compound; case; method; remark; result
a-Al2O3 between two TaN(001) contacts; "Ta atom (bonded to 6 N at 2.24 to 2.30 Å and 1 Ta at 2.79 Å; 2.2 Å into the electrode from the electrode's outer plane) in a stack"; r²SCAN ΔSCF; "atoms' shifts narrowly missed their lab check; one small model of the interface; the stack has a lower, rebuilt form"; "ΔBE (Ta 4f, Fermi-referenced solid minus vacuum-referenced TaF5 gas) -12.11 eV; ΔE_B(Ta 4f) relative to the mean line inside the electrode -0.34 eV"
non-crystalline HfO2 layer over a non-crystalline InGa3Zn2O8 underlayer; "added F atom (bonded to 2 Hf at 2.13 to 2.19 Å with an angle of 102°; 0.9 Å into the amorphous HfO2 from the interface) at an O vacancy with added 2 F (charge 0; 0.3 Å into the amorphous HfO2 from the interface) in a stack"; HSE06; one small model of the interface; fluorine partial atomic charge (IAO scheme, ground state) -0.51 e